Computed values

* Si(100)(2×1)-Cl, one Cl atop each dimer atom, etch step (*Si)SiCl3 + Cl(g) → *Si• + SiCl4(g) (Cl• breaking the last Si-Si back bond; once the site has reacted with 2 Cl2; Ge in place of one of the site's Si neighbours), simulation cell with a 1.18 nm² cross-section parallel to the surface: r²SCAN+rVV10 (remark: not checked against measurements; includes the strain of a crowded layer; without the halogen atom's spin-orbit coupling) initial-state adsorption energy E_ads (negative values indicate binding) -0.35 eV, E_rxn, isolated reactants to isolated products -4.45 eV, reaction energy before product desorption, relative to the separated reactants -4.77 eV